First-principles data

At the r2SCAN level, K3Nb(O2)4(001) surface (space group I-42m) shows a surface energy per unit area of 0.37 J m⁻².

According to r2SCAN, the (114) surface of Be8Sn7SiAs16 (space group I-4) has a surface energy per unit area of 0.87 J m⁻².

According to r2SCAN, HfZr3O(21-31) surface (space group R-3) has a surface energy per unit area of 1.99 J m⁻².

At the r2SCAN level, In3VO6(111) surface (space group Ia-3) shows a surface energy per unit area of 1.02 J m⁻².

According to r2SCAN, In3AsS3(010) surface (space group Cm) has a surface energy per unit area of 0.44 J m⁻².

At the r2SCAN level, Ta2Mo5(11-23) surface (space group R-3m) shows a surface energy per unit area of 3.40 J m⁻².

At the r2SCAN level, PbMg8Be7Te16(114) surface (space group I-4) shows a surface energy per unit area of 0.30 J m⁻².

According to r2SCAN, ThFe4Co(30-31) surface (space group P-6m2) has a surface energy per unit area of 2.04 J m⁻².

At the r²SCAN+rVV10 level, BaHfSe3(001) surface (space group P-1) shows a surface energy per unit area of 0.36 J m⁻².

According to r2SCAN, ordered CdTe0.25S0.75(103) surface (space group I-42m) has a surface energy per unit area of 0.53 J m⁻².

At the r2SCAN level, the (001) surface of HgCdTe2 (space group P-4m2) (remark: may be polar) shows a surface energy per unit area of 0.92 J m⁻².

At the r2SCAN level, Sc4AgAlSi4(201) surface (space group P4/m) shows a surface energy per unit area of 1.36 J m⁻².